Computed values

According to r2SCAN, from the optical spectrum, LaB2C2 (P4/mbm) has a Drude plasma frequency of 4.70 eV. At the DFT-r2SCAN level, a (010)-oriented surface of B-type gadolinium pyrosilicate shows a specific surface energy of 0.9 J/m2. At the DFT-r2SCAN level, Ca<sub>3</sub>SnO<sub>2</sub> (P6<sub>3</sub>/mmc) shows a modulus of rigidity of 52 GPa and an E-modulus of 129 GPa. At the r2SCAN+U level, a (111)-oriented surface of bismuth ferrite (Cc) (remark: may be polar) shows a specific surface energy of 0.9 J/m2. According to DFT-r2SCAN, LuCo2Si2 (Pbcm) has a ΔE<sub>f</sub> of -0.6 eV/atom. At the DFT-r2SCAN level, In11S16 (R-3m) shows an average volume per atom of 24 Å³ per atom. According to r2SCAN+rVV10, KHf<sub>2</sub>SbS<sub>6</sub> (P-31m) has a modulus of rigidity of 18 GPa and an E-modulus of 44 GPa. At the DFT-r2SCAN level, CaHf3C2N2 (R-3m) shows an average volume per atom of 13 Å³ per atom. According to r2SCAN+rVV10, NbSiTe (P4/nmm) has a net magnetic moment μ of 0.0 μB/atom. According to r2SCAN, with independent particles, ScIr3H (Pm-3m) has a film k at 365 nm of 3.73 and a film refractive index at 365 nm of 3.69. According to r2SCAN+rVV10, Bi3AsTe3 (P21/m) (remark: without spin-orbit coupling) has a theoretical bandgap energy of 0.3 eV. At the Boltzmann equation in r2SCAN+rVV10 level, sulvanite-type copper vanadium telluride (P-43m) (temperature: 300) shows an average lattice thermal conductivity at 300 K from the Boltzmann transport equation with r2SCAN of 6.91 W m-1 K-1, a smallest principal value of the lattice thermal conductivity tensor at 300 K from the Boltzmann transport equation with r²SCAN of 6.91 W m-1 K-1, a ratio of maximum to minimum directional lattice thermal conductivity at 300 K from the Boltzmann transport equation with the r2SCAN functional of 1.00, an average relative linewidth ⟨Γ/ω⟩ at 300 K from the r2SCAN phonon Boltzmann equation of 0.75 % and a fractional contribution of intermode tunnelling to κ<sub>ph</sub> at T = 300 K from the phonon Boltzmann equation in r2SCAN of 0.74 %. At the phonons alone in r2SCAN, at 300 K level, Ta<sub>2</sub>V<sub>3</sub>Si (P6<sub>3</sub>/mmc) shows an electron mean free path λ (300 K) of 2.0 nm. At the strained cells' levels (r2SCAN, without spin-orbit coupling) level, Pb4SbP3 (P-3) (temperature: 600, bands: hse06, carriers: holes, doping: 19) shows a valence-band deformation potential of 1.6 eV. At the DFT-r2SCAN level, Mg2In (P-62m) (spin-orbit: if heavy) shows a phonon-limited resistivity at 300 K along the most conductive direction (r2SCAN, with any spin-orbit correction) of 9.63 μΩ·cm, a ρ<sub>max</sub>/ρ<sub>min</sub> over directions (r2SCAN, SOC-corrected where applicable) of 1.65, a Ziman resistivity ρ<sub>e</sub>-ph at T = 77 K (r²SCAN plus SOC correction, if any) of 2.55 μΩ·cm, a r2SCAN phonon-limited temperature coefficient of resistivity α at 300 K with any correction for spin-orbit coupling of 0.351 % per K, a Drude transport lifetime τ<sub>tr</sub> at T = 300 K of 9.8 fs and an intraband plasma energy at the r2SCAN level of 6.18 eV. At the DFT-r2SCAN level, SmNiB<sub>3</sub>C (I-42m) shows a ρ<sub>ph</sub>(300 K) along the best-conducting direction (r2SCAN) of 36.52 μΩ·cm, a r2SCAN electrical resistivity anisotropy ratio (max/min) of 2.35, a phonon-limited resistivity at 77 K from the Ziman formula (r2SCAN) of 5.20 μΩ·cm, a relative temperature coefficient of the electron-phonon resistivity, d(ln ρ)/dT, at 300 K of 0.466 % per K, a r2SCAN Drude scattering time τ at 300 K of 13.5 fs and an intraband plasma energy at the r2SCAN level of 2.48 eV. According to DFT-r2SCAN, CaSiTeO<sub>6</sub> (P2<sub>1</sub>/c) has a ΔE<sub>f</sub> of -2.1 eV/atom. At the r2SCAN+U, Reuss's bound at 300 K level, Li<sub>3</sub>CrF<sub>6</sub> (R3) shows a Reuss bound on the bulk modulus at T = 300 K calculated with r²SCAN+U of 56.3 GPa. At the DFT-r2SCAN level, SnV<sub>6</sub>O<sub>8</sub>F<sub>6</sub> (C2/m) (remark: the magnetic order is undecided) shows a maximum magnetic moment on an individual atom of 1.52 Bohr magnetons, a μ<sub>0M</sub> of 0.52 T and an energy by which FM order is favored over the best competing order of 0.0 meV per magnetic atom. At the Boltzmann equation in PET-OMat, on a structure that the potential relaxed and DFT didn't level, AgCrVO<sub>3</sub>F<sub>3</sub> (P2<sub>1</sub>2<sub>1</sub>2<sub>1</sub>) (temperature: 300) shows a mean lattice thermal conductivity κ<sub>L</sub> at 300 K (BTE, machine learning potential) of 0.99 W m-1 K-1, a maximum directional lattice thermal conductivity κ<sub>lat</sub> at T = 300 K (BTE with MLIP force constants) of 1.12 W m-1 K-1, a lowest principal lattice thermal conductivity (LTC) at 300 K from a phonon BTE calculation with a machine learning potential (MLP) of 0.85 W m-1 K-1, a ratio of maximum to minimum directional lattice thermal conductivity at 300 K from the Boltzmann transport equation with a machine learning interatomic potential of 1.32, an average lattice thermal conductivity without isotope scattering at 300 K from the Boltzmann transport equation with a machine-learned interatomic potential of 0.99 W m-1 K-1 and a mean relative phonon linewidth at 300 K (BTE, machine-learning potential) of 5.55 %. At the DFT-r2SCAN level, NaSrMg (Imma) shows an average volume per atom of 36 Å³ per atom. According to DFT-HSE06, Fr<sub>2</sub>Mg<sub>2</sub>(SO<sub>4</sub>)<sub>3</sub> (P2<sub>1</sub>3) has an ε<sub>s</sub> of 7. According to DFT-PBEsol, Sr2C3 (I-43d) has a ΔE<sub>f</sub> of 0.1 eV/atom. At the DFT-r2SCAN level, a (101)-oriented surface of manganese tetraboride (Pnnm) shows a work function Φ of 4.9 eV.